DFT results

One H2 molecule in Al2O3 with an amorphous structure (at the bottleneck of one simulation cell, within a ring of 5 Al and 5 O, centered 1.77 Å from the nearest atom of the unperturbed glass, shortest contact H···O 1.76 Å) was studied in r²SCAN+rVV10 (remark: not checked against measurements; a learned potential made the glass), where its E_TS − E_gas for permeation (TS: highest point of the easiest path through the glass, gas: free-gas reference state) equals 1.48 eV, its migration energy E_m (deepest site to the peak of the lowest-barrier path across the glass) equals 1.53 eV and its ZPE correction to the activation energy of permeation equals 0.23 eV.
A vacancy of C in 3C-SiC (F-43m) (3C polytype, charge +1, spin 1/2, about Cs symmetry, nucleus: C with 4 Si at 1.86 to 1.90 Å, 3.57 Å from the atom with the most spin, mean of 4 alike) was studied in r²SCAN on HSE06 geometries, where its Voronoi spin population of the atom equals 0.029 electrons.
The initial uptake of MoF6 with no inhibitor on bare Mo(110) versus amorphous Si3N4 with 4.3 NH2 and 4.3 NH per nm² (precursor at 10 Pa) was studied in transition-state theory on optB88-vdW//r²SCAN+rVV10 (no better than guessing on published processes) (remark: r2SCAN+rVV10 missed its lab check on sticking probabilities; first steps on ideal surfaces, not a film's selectivity; one patch of a glass that a learned potential made; the limits are for a further step that takes 1 s or no time; the slab has a lower form; this approach missed its lab check on selectivity; uptake on Mo(110) may be too high), where its lower limit of log10 of the uptake-rate ratio Mo(110)/Si3N4 at 550 °C equals 1.4 and its log10(uptake rate on Mo(110) / uptake rate on Si3N4) at 550 °C, upper limit equals 2.4.
The reaction Si-CH3 + HF → Si-F + CH4 of one molecule with one Si-CH3 bond in organosilicate glass (SiCOH) with CH3/Si = 2/3 (Si27C18O45H54 model) (one site picked for a low-lying product, d(Si–C) = 1.84 Å, attacked Si bound to 3 O + 1 C, leaving C to 3 H + 1 Si, ∠Si–C–X = 107°, 112°, 113°) was studied in PBE0-D3(BJ) on r²SCAN+rVV10 geometries (remark: the glass is a bond-switching model), where its calculated E_LUMO − E_HOMO at Γ for the starting cell without the molecule equals 7.91 eV, its calculated E_g(Γ) of the cell in the reactant complex equals 7.93 eV, its calculated zone-centre energy gap of the cell at the reaction's saddle point equals 7.86 eV and its calculated Γ–Γ gap of the periodic cell in the product configuration equals 7.96 eV.
the gas-phase dissociative ionization e⁻ + InMe3(C2H4) → InMe3⁺ + C2H4 + 2 e⁻ was studied in PBE0-D3(BJ)//ωB97X-D3(BJ) (remark: not checked against measurements), where its minimum energy thermochemically required for the reaction at 0 K equals 8.17 eV.
Within DFT (PBEsol), the band of the symmetric Si-Cl stretch of Cl bonded to Si (one mode per cell) at the reacting site after the step SiH2Cl2(g) → SiHCl2* + H* (at two bonded surface atoms (bare Ge and bare Ge)) on (110)-oriented silicon with hydrogen surface termination outside the reaction site (cell covering 1.3 square nanometres) (remark: the product may have lower forms) is found to have an average interatomic distance in the bonds that stretch of 2.062 angstrom.
WF6 adsorbed on O-terminated TiN(111) with 1 ML O on the sites of the next N layer and H on 1/3 of the O atoms (cell footprint 0.93 nm²) was studied in transition-state theory on r²SCAN+rVV10 (remark: not checked against measurements; crowded by its periodic images; the adsorbed molecule is an ion), where its activation energy of non-dissociative desorption at 250 °C (Arrhenius) equals 0.89 eV, its log10(A_des / s⁻¹) for molecular desorption at 250 °C equals 15.4, its log10 of the molecular desorption rate constant in s⁻¹ at 150 °C equals 4.8, its log10 of the molecular desorption rate constant in s⁻¹ at 250 °C equals 6.8, its log10 of the molecular desorption rate constant in s⁻¹ at 350 °C equals 8.2 and its log10 of the molecular desorption rate constant in s⁻¹ at 450 °C equals 9.1.
the *Si(CH3)2(OC(CH3)(CHC(CH3)(O))) → *acac + *Si(CH3)2 step on ruthenium (0001) (acac: acetylacetonate) was studied in harmonic transition-state theory on optB88-vdW//rev-vdW-DF2 (remark: the same calculation in rev-vdW-DF2 missed its lab check on barriers), where its decadic logarithm of the forward rate coefficient in s⁻¹ at 200 °C equals 8.2, its decadic logarithm of the forward rate coefficient in s⁻¹ at 300 °C equals 9.1, its decadic logarithm of the forward rate coefficient in s⁻¹ at 400 °C equals 9.7 and its log10 of the reverse rate constant in s⁻¹ at 300 °C, per site at unit coverages equals 9.2.
A defect pair of the H interstitial and a Si substitutional on Hf in HfO2 (#29) (charge +1, C1 symmetry, local vibrational mode: the 2nd highest of 2, a bend or wag of H across its bond to O) was studied in r2SCAN meta-GGA, where its fractional contribution of the defect's hydrogen atom to the kinetic energy of the mode equals 0.93 and its fraction of the mode's kinetic energy on one O atom 0.98 Å from the defect H atom equals 0.05.
Within a collision-limit estimate on ωB97M-V//PBE0-D3(BJ), the gas-phase reaction [Y(NEtMe)3]2 → 2 Y(NEtMe)3 (remark: not checked against measurements) is found to have a log10 k_∞ (s⁻¹), upper bound, 200 °C of -7.7, a log10 k_∞ (s⁻¹), upper bound, 300 °C of -2.9 and a log10 k_∞ (s⁻¹), upper bound, 400 °C of 0.5.
Within HSE06 on r²SCAN geometries, Ta-doped ZnO (P63mc, 2.08% of Zn sites substituted, 8.8×10²⁰ cm⁻³) (non-SOC calculation, ordered array of charge-neutral dopants, undoped r2SCAN cell parameters, dopant point group 3m) (remark: not checked against measurements; its carriers are neither clearly free nor bound) is found to have a mean energy of the lowest Ta d level in the conduction band (above the valence band edge) of 4.89 eV, a bottom of the lowest Ta d level in the conduction band (above the valence band edge) of 4.84 eV, a top of the lowest Ta d level in the conduction band (above the valence band edge) of 4.93 eV, a filling of the lowest Ta d level in the conduction band of 0.0 % and a share on Ta of the lowest Ta d level in the conduction band of 35 %.
the gas-phase reaction [Al(SiH3)3]2 → 2 Al(SiH3)3 was studied in PBE0-D3(BJ) (remark: not checked against measurements), where its ΔH_diss at 298 K equals 139.9 kJ mol⁻¹ and its entropy of reaction, ΔS_rxn (T = 298 K, P = 1 bar) equals 238 J/(mol K).
antiperovskite AuCa3N (r²SCAN geometry) was studied in DFT (PBEsol), where its ⟨v_F⟩ equals 4.80 ×10⁵ m/s.
A defect pair of a vacant O site and a Hf substitutional on Si in α-quartz SiO2 (charge -1, spin 1/2, about C1 symmetry, nucleus: O with 1 Si at 1.58 Å and 1 Hf at 1.97 Å, 1.97 Å from the atom with the most spin) was studied in r²SCAN on HSE06 geometries (remark: a lower, rearranged state exists), where its ¹⁷O nuclear quadrupole coupling e²Qq/h equals -2.25 MHz and its Voronoi spin population of the atom equals 0.048 electrons.
Within HSE06 on r²SCAN+rVV10 geometries, Mo-doped polar orthorhombic (Pca2_1) ZrO2 with Mo on 6.25% of the cation sites and compensating vacancies on 3.12% of the cation sites (no applied stress, one quasirandom Zr29Mo2O64 supercell, lowest-energy route found for polarity inversion of 32 f.u., path unconstrained) is found to have a calculated E_gap (at the transition state) of 3.54 eV.
Within r2SCAN meta-GGA, a Si dangling bond (backed by three Si) near the interface of SiO2 on Si0.75Ge0.25(001) strained to Si (0.8 Å into the Si0.75Ge0.25 from interface 2, total charge 0, reaction: Si• + HCl → Si-Cl + H) (remark: one path at one site in one model; the released atom ends up bonded, not free; not checked against measurements) is found to have a ΔE_IS vs. DB⁰ + HCl(g) of 1.06 eV, an apparent reaction barrier measured from the isolated neutral dangling bond and gaseous HCl of 1.42 eV, a FS energy referenced to the separated reactants, neutral dangling bond and gas-phase HCl of 0.22 eV and a total-energy change from separated reactants to separated products of 1.15 eV.